Simulation summary

* YBiBr6 (Fdd2, #43): DFT-PBE net spin moment 0.00 μB per atom
* GdNiSi2 (Cmcm, #63): r2SCAN+rVV10 net spin moment 0.00 μB per atom
* NaMnCrBr6 (F-43m, #216): r2SCAN+U net spin moment 0.89 μB per atom
* L12 Mn3Ir (Pm-3m, #221): DFT (r2SCAN) net spin moment 0.93 μB per atom
* RbCdZrF7 (Cmcm, #63): PBE0 net spin moment 0.00 μB per atom
* Mg2CoNi3 (R-3m, #166): DFT (r2SCAN) net spin moment 0.47 μB per atom
* Cs2SiSe4 (C2/m, #12): r2SCAN+rVV10 net spin moment 0.00 μB per atom
* LiMn2Ge (F-43m): DFT (r2SCAN) net spin moment 0.25 μB per atom
* LaMnGeH (P4/nmm, #129): DFT (r2SCAN) net spin moment 0.00 μB per atom
* YZrO2N (R3m, #160): DFT (r2SCAN) net spin moment 0.00 μB per atom
* MgB2C2 (Cmce): DFT (r2SCAN) net spin moment 0.00 μB per atom
* Cs4SnO4 (C2/c, #15): DFT-PBE net spin moment 0.00 μB per atom